Simulation summary

| Compound | Method | Nearest-neighbor Te distance at the saddle point of the minimum-barrier hop [Å] | Height above the topmost atom of the clean surface at the saddle point of the lowest-barrier hop [Å] | Bader charge at the saddle point of the lowest-barrier hop [e] | Adatom local spin magnetic moment, magnitude, by Hirshfeld analysis at the saddle of the minimum-barrier hop [Bohr magnetons] |
|---|---|---|---|---|---|
| single Pb adatom on monolayer MoTe2 | r²SCAN+rVV10 | 3.06 | 2.51 | 0.34 | 1.01 |